r²SCAN predicts that Ba3Si6O9N4 (P3, No. 143) has a second-order elastic constant C15 of -16.3 GPa.
r2SCAN+U and HSE06 predicts that Mn3SiS2F6 (C2, No. 5) has a second-order elastic constant C11 of 70.4 GPa, a second-order elastic constant C12 of 61.4 GPa, a second-order elastic constant C13 of 49.0 GPa, a second-order elastic constant C22 of 86.6 GPa, a second-order elastic constant C23 of 49.7 GPa and a second-order elastic constant C33 of 109 GPa.
r2SCAN+rVV10 and r2SCAN predicts that HgIn4P4S (R3m, No. 160) has a second-order elastic constant C11 of 114 GPa, a second-order elastic constant C12 of 47.0 GPa, a second-order elastic constant C13 of 42.3 GPa, a second-order elastic constant C33 of 127 GPa, a second-order elastic constant C44 of 25.6 GPa and a second-order elastic constant C14 of -10.6 GPa.
r2SCAN+rVV10 and r2SCAN predicts that AgAlSnSe4 (I-4) has a second-order elastic constant C16 of 0.5 GPa.
r²SCAN gives Pb3Zn3(TeO6)(PO4)2 (P321) a second-order elastic constant C11 of 124 GPa, a second-order elastic constant C12 of 57.2 GPa, a second-order elastic constant C13 of 68.4 GPa, a second-order elastic constant C33 of 148 GPa, a second-order elastic constant C44 of 34.3 GPa and a second-order elastic constant C14 of -2.0 GPa.
r²SCAN predicts that Cu2BeSnSe4 (copper beryllium tin selenide) (I-4, No. 82) has a second-order elastic constant C16 of 0.6 GPa.
r2SCAN+U and HSE06 predicts that Na4FeO3 (Cc) has a second-order elastic constant C44 of 21.6 GPa, a second-order elastic constant C55 of 25.6 GPa, a second-order elastic constant C66 of 25.3 GPa, a second-order elastic constant C15 of 12.1 GPa, a second-order elastic constant C25 of 2.9 GPa and a second-order elastic constant C35 of -0.8 GPa.
r²SCAN gives SrB5O7F3 (Cmc21, No. 36) a second-order elastic constant C11 of 201 GPa, a second-order elastic constant C12 of 3.4 GPa, a second-order elastic constant C13 of 11.3 GPa, a second-order elastic constant C22 of 86.1 GPa, a second-order elastic constant C23 of 7.1 GPa and a second-order elastic constant C33 of 59.7 GPa.
r2SCAN+rVV10 and r2SCAN gives Ca2CdAs2 (Cmc21) a second-order elastic constant C44 of 28.0 GPa, a second-order elastic constant C55 of 38.4 GPa and a second-order elastic constant C66 of 39.8 GPa.
r2SCAN+rVV10 and r2SCAN gives Rb2S3 (rubidium sulfide) (Cmc21, No. 36) a second-order elastic constant C11 of 33.9 GPa, a second-order elastic constant C12 of 17.6 GPa, a second-order elastic constant C13 of 11.5 GPa, a second-order elastic constant C22 of 27.5 GPa, a second-order elastic constant C23 of 12.6 GPa and a second-order elastic constant C33 of 26.0 GPa.
r2SCAN+rVV10 and r2SCAN gives KNdGeS4 (P21, No. 4) a second-order elastic constant C11 of 70.2 GPa, a second-order elastic constant C12 of 14.7 GPa, a second-order elastic constant C13 of 14.2 GPa, a second-order elastic constant C22 of 61.1 GPa, a second-order elastic constant C23 of 10.2 GPa and a second-order elastic constant C33 of 40.8 GPa.
r2SCAN+rVV10 and r2SCAN predicts that NaSnP (sodium tin phosphide) (P63mc, No. 186) has a second-order elastic constant C11 of 90.3 GPa, a second-order elastic constant C12 of 21.1 GPa, a second-order elastic constant C13 of 17.2 GPa, a second-order elastic constant C33 of 46.5 GPa and a second-order elastic constant C44 of 15.7 GPa.
r2SCAN+rVV10 and r2SCAN predicts that MgCd4S5 (R3m) has a second-order elastic constant C11 of 90.7 GPa, a second-order elastic constant C12 of 50.9 GPa, a second-order elastic constant C13 of 45.6 GPa, a second-order elastic constant C33 of 97.4 GPa, a second-order elastic constant C44 of 14.3 GPa and a second-order elastic constant C14 of -7.8 GPa.
r²SCAN predicts that LaScO2S (P4mm) has a second-order elastic constant C11 of 194 GPa, a second-order elastic constant C12 of 70.1 GPa, a second-order elastic constant C13 of 70.4 GPa, a second-order elastic constant C33 of 115 GPa, a second-order elastic constant C44 of 23.3 GPa and a second-order elastic constant C66 of 83.1 GPa.
r2SCAN+U and HSE06 gives MgMnTeO6 (P312, No. 149) a second-order elastic constant C11 of 322 GPa, a second-order elastic constant C12 of 118 GPa, a second-order elastic constant C13 of 63.5 GPa, a second-order elastic constant C33 of 169 GPa, a second-order elastic constant C44 of 58.2 GPa and a second-order elastic constant C15 of 7.4 GPa.
r2SCAN and HSE06 predicts that Cs4Cu3F10 (cesium copper fluoride) (C2, No. 5) has a second-order elastic constant C11 of 52.5 GPa, a second-order elastic constant C12 of 22.4 GPa, a second-order elastic constant C13 of 25.5 GPa, a second-order elastic constant C22 of 52.8 GPa, a second-order elastic constant C23 of 20.9 GPa and a second-order elastic constant C33 of 47.1 GPa.
r²SCAN predicts that Sr6Sc2Al4O15 (strontium scandium aluminum oxide) (C2, No. 5) has a second-order elastic constant C46 of 1.9 GPa.
r2SCAN+U gives NiP2O7 (P21) a second-order elastic constant C46 of -28.3 GPa.
r²SCAN predicts that Al5As3Se3 (Pmm2, No. 25) has a second-order elastic constant C44 of 33.4 GPa, a second-order elastic constant C55 of 42.5 GPa and a second-order elastic constant C66 of 15.1 GPa.
r²SCAN predicts that ZnGa2Se2S2 (C2, No. 5) has a second-order elastic constant C46 of 0.1 GPa.
r²SCAN predicts that TlCd(NO2)3 (R3, No. 146) has a second-order elastic constant C11 of 55.1 GPa, a second-order elastic constant C12 of 28.2 GPa, a second-order elastic constant C13 of 29.0 GPa, a second-order elastic constant C33 of 48.9 GPa, a second-order elastic constant C44 of 19.3 GPa and a second-order elastic constant C14 of 5.4 GPa.
r²SCAN gives Ga4GeS7 (Pc, No. 7) a second-order elastic constant C11 of 97.2 GPa, a second-order elastic constant C12 of 19.4 GPa, a second-order elastic constant C13 of 13.3 GPa, a second-order elastic constant C22 of 65.3 GPa, a second-order elastic constant C23 of 17.8 GPa and a second-order elastic constant C33 of 83.6 GPa.
r²SCAN gives YZrO3 (C2) a second-order elastic constant C11 of 290 GPa, a second-order elastic constant C12 of 116 GPa, a second-order elastic constant C13 of 118 GPa, a second-order elastic constant C22 of 278 GPa, a second-order elastic constant C23 of 111 GPa and a second-order elastic constant C33 of 267 GPa.
PBEsol+U gives Cu3GeO4 (Pmn21) a second-order elastic constant C11 of 234 GPa, a second-order elastic constant C12 of 91.3 GPa, a second-order elastic constant C13 of 71.7 GPa, a second-order elastic constant C22 of 164 GPa, a second-order elastic constant C23 of 78.8 GPa and a second-order elastic constant C33 of 152 GPa.